Simulation summary

When the recoil ejection of HfF from the surface of surface of amorphous HfO2, initially bare, with 0.8 HF per nm² added (one trajectory at 0 K in a 1.19 nm² cell, HfF recoiling as a unit along the outward normal with 27.29 eV, with 5 Hf-O bonds to the surface and Hf 2.00 Å under the highest atom, departing fragment: kicked atoms with clinging ligands, less any broken away) is calculated with r2SCAN molecular dynamics (remark: a learned potential made the glass), the Δz of the departing fragment at 91.3 fs is 3.51 Å, the Δz of the departing fragment at 110.8 fs is 4.04 Å, the Δz of the departing fragment at 128.8 fs is 4.51 Å, the Δz of the departing fragment at 149.8 fs is 5.02 Å, the Δz of the departing fragment at 170.8 fs is 5.51 Å and the Δz of the departing fragment at 194.8 fs is 6.01 Å.